Calculated properties

Calculations on Al1 B2 Ba1 Ga1 O7 in R3 with DFT (LDA) (remark: doubtful: it includes the strain energy of another functional's geometry) yield an energy of mixing ΔE_mix (reference states: BaGa2B2O7 and BaAl2B2O7, both in space group R32) of -2.794 meV per atom. Calculations on Tc2As3P5 in P1 (on the lattice of Mn2As3P5) with DFT (r2SCAN) yield a ⟨dNN⟩ of 2.243 Å and a mean distance between the technetium site and the 6 closest atoms of 2.357 Å. Calculations on V2Sn in I4/mmm (-2% biaxial strain in the (100) plane) with PET-OMat-S (machine-learned potential) yield a frequency of the lowest Γ-point optical mode (negative values denote imaginary frequencies) of 183.9 cm-1. Calculations on BiSb in R3m with TM yield a mean atomic volume of 32.1 Å³/atom. With MACE-MPA-0 (machine-learned potential), we obtain for PtSbTe in Pmn21 a mean atomic volume of 25.3 Å³/atom. Calculations on H2ScBr5 in P1 with r2SCAN+D3(BJ) yield a frequency of the lowest Γ-point optical mode (negative values denote imaginary frequencies) of 49.54 cm-1. Calculations on ZnHgSeTe in P3m1 (-3% biaxial strain in the (001) plane) with PBEsol+D3(BJ) yield a theoretical VBM–CBM gap of 0.00 eV. Calculations on Cr1 Cu2 S4 in I-42m (at 4 GPa) with DFT (LDA) yield a mean atomic volume of 16.4 Å³/atom. With GAM, we obtain for Cs2SnI3Br in I4mm (remark: doubtful: it includes the strain energy of another functional's geometry) a formation energy per atom of -1.24 eV per atom. Calculations on As6 Mg4 P1 V1 in Cm with PET-OMAD-S (machine-learned potential) yield a frequency of the lowest Γ-point optical mode (negative values denote imaginary frequencies) of 15.32 cm-1. With SCAN, we obtain for Co2 Mg1 N1 Ni1 in P4/mmm a DOS within ~0.2 eV of EF of 0.306 states/eV per atom, a spin polarization near the Fermi level of -63.35 % and a largest local spin magnetic moment μ_spin of 1.498 μ_B. Calculations on Sr2Al4Te5Se3 in P1 with DFT (PBEsol) yield a K0 of 29 GPa. Calculations on hexagonal CdTe with DFT (r2SCAN) yield a density of 5.647 g cm⁻³, a ⟨dNN⟩ of 2.839 Å, an a of 4.632 Å, a cell length c of 7.598 Å and a mean distance between the cadmium site and the 4 closest atoms of 2.841 Å. When CdTe (P63mc) is measured, the density is 5.9 g/cm³ (wurtzite, 300 K) and a = 4.57, c = 7.47 Å (hexagonal). With HSE03, we obtain for Cd5 Pb1 Se6 in C2/m (fixed PbSn5Se6 cell) (remark: doubtful: a control may not isolate what it is meant to, or may not be quite as described) a theoretical VBM–CBM gap of 1.15 eV. With hybrid DFT (HSE06), we obtain for Al2 Ga1 P3 in Imm2 a theoretical min. direct gap of 2.633 eV. With BEEF-vdW, we obtain for Mo1 Se3 Te1 Zr1 in P3m1 (at 2 GPa) a mean atomic volume of 23.6 Å³/atom. Calculations on Al1 Br1 S1 in C2/m with HSE06+D3 yield an a of 14.27 Å, a unit-cell parameter b of 3.691 Å, a cell length c of 6.800 Å, a density of 2.774 g cm⁻³, a ⟨dNN⟩ of 2.259 Å and an angle between the a and c axes of the conventional cell of 111.8 degrees. Calculations on WO2 in Fm-3m (+0.5% biaxial strain in the (001) plane) with MS2 yield a DOS within ~0.2 eV of EF of 1.470 states/eV per atom and an average Fermi velocity of 1.962 10⁵ m/s. With DFT (PBEsol), we obtain for Ag2SbAlTe4 in I-4 an effective mass of electrons of 0.52 m₀. Calculations on Ga2 La1 Sc2 in I4/mmm with hybrid DFT (HSE06) yield a formation energy per atom of -0.59 eV per atom. Calculations on VAu5 in P2/m (+0.75% biaxial strain in the (001) plane) with optB88-vdW yield a total magnetic moment per atom of 0.00 μ_B/atom. With DFT (r2SCAN), we obtain for Ca2 S1 Se1 in R-3m (uniaxial strain ε = -1.5% along [0001]) an E_strain of 1.467 meV per atom and a uniaxial tensile stress (negative in compression) of -1.214 GPa. Calculations on In3GaP3As in Pm with hybrid DFT (HSE06) yield a minimum first-shell distance around As of 2.464 Å and a distance from As to its farthest first-shell neighbor of 2.637 Å. Calculations on Sn1 V1 in P6/mmm with N12-SX yield a DOS within ~0.2 eV of EF of 0.345 states/eV per atom. With DFT (r2SCAN), we obtain for Te in P3121 ([0001], [1-100] shear strain component = +3%) an E_strain of 2.481 meV per atom and a shear stress of 0.726 GPa. With HISS, we obtain for monoclinic HfMo2O8 in C2/c (uniaxial strain ε = +3% along [100]) a theoretical min. direct gap of 5.355 eV, an E_strain of 3.935 meV per atom and a uniaxial tensile stress (negative in compression) of 3.281 GPa. Calculations on Ba2 O6 Sn1 Zr1 in P4/mmm with DFT (r2SCAN) (remark: doubtful) yield an orientationally averaged effective hole mass (harmonic average) of 1.406 m₀. With SCAN, we obtain for In5 P3 Sb2 in I-4m2 (remark: doubtful: the gap is so narrow that the bands may be crossed or inverted) a theoretical VBM–CBM gap of 0.05 eV. With DFT (LDA), we obtain for ZnCN2 in R-3m (remark: doubtful) an orientationally averaged effective hole mass (harmonic average) of 0.892 m₀. With DFT (PBEsol), we obtain for O1 Zr2 in P-31m a resistivity ρ at 300 K of 48.6 μΩ-cm. Calculations on Se7 Te1 V1 W3 in P3m1 with PBEsol+DMFT yield a maximum PM-phase persistent d-shell moment of 0.618 μ_B, a largest equal-time local magnetic moment of any d shell of 1.892 μ_B and a m*/m_band of 1.510. Calculations on Al2PAs in C2/m with TPSSh yield a theoretical VBM–CBM gap of 1.02 eV.